| Formula | Case | Method | Remark | Result |
|---|---|---|---|---|
| initially bare monoclinic HfO2(-111), then modified (O replaced by 2 Cl: 3.1 per nm²) | recoil ejection of Hf from the surface, kick along the outward normal to the Hf atom, which has 5 Hf-O and 1 Hf-Cl bonds to the surface and lies 2.63 Å below the highest atom, 1.31 nm² cell at 0 K, one trajectory after a recoil of 22.56 eV, the departing fragment being the kicked atoms with any ligands that hung on them, less any that have broken away | r2SCAN molecular dynamics | may be off, as the trajectory didn't conserve energy well | force pulling the departing fragment back (at 456.04 fs) -0.60 eV/Å |
| bare wurtzite ZnO(10-10) after O → 2 Cl substitution at 0.7 nm⁻² | recoil ejection of ZnCl from the surface, kick along the outward normal to the group ZnCl as a whole with ligands that it shared with its neighbours, which has 2 Zn-O, 1 Zn-Cl and 1 Cl-Zn bonds to the surface and whose Zn lies 1.71 Å below the highest atom, 1.34 nm² cell at 0 K, one trajectory after a recoil of 7.225 eV, the departing fragment being the kicked atoms with any ligands that hung on them, less any that have broken away | r2SCAN molecular dynamics | may be off, as the trajectory didn't conserve energy well | force pulling the departing fragment back (at 15.16 fs) 2.96 eV/Å; force pulling the departing fragment back (at 31.61 fs) 3.16 eV/Å; force pulling the departing fragment back (at 49.61 fs) 2.75 eV/Å; force pulling the departing fragment back (at 70.61 fs) 2.44 eV/Å; force pulling the departing fragment back (at 103.6 fs) 1.99 eV/Å; force pulling the departing fragment back (at 157.6 fs) -2.09 eV/Å |
| rearranged form of amorphous SiO2 with OH, then modified (added HF: 0.7 per nm²) | recoil ejection of Si(OH)2 from the surface, kick along the outward normal to the group Si(OH)2 as a whole, which has 2 Si-O bonds to the surface and whose Si lies 2.52 Å below the highest atom, 1.45 nm² cell at 0 K, one trajectory after a recoil of 16.64 eV, the departing fragment being the kicked atoms with any ligands that hung on them, less any that have broken away | r2SCAN molecular dynamics | a learned potential made the glass | force pulling the departing fragment back (at 82.78 fs) 0.06 eV/Å; force pulling the departing fragment back (at 103.35 fs) 2.19 eV/Å; force pulling the departing fragment back (at 130.93 fs) -0.40 eV/Å; force pulling the departing fragment back (at 162.43 fs) -1.22 eV/Å |